First-principles data

B interstitial in an amorphous HfO2 stack sandwiched between TiN(001) electrodes, with 5.2 more O atoms per nm², 2.4 Å from the outermost atomic plane of the electrode at interface 1, 8.6×10¹³ cm⁻² by DFT-r2SCAN (remark: one site in one model; includes a wider rearrangement of the stack; another form of the defect shifts it differently; only its sign was checked against measurements) → ΔSBH for electrons (positive = increase in effective work function) -0.04 eV
F on O's site in a stack of amorphous ZrO2 between TiN(001) electrodes, 2.0 Å from the electrode's outer plane at interface 1, at a site bonded to 1 Ti + 3 Zr, 8.6×10¹³ per cm² by DFT-PBEsol (remark: one site in one model; includes another atom's leaving its site; includes a wider rearrangement of the stack; the oxide holds a little charge at the Fermi level; only its sign was checked against measurements) → ΔSBH for electrons (positive = increase in effective work function) -0.10 eV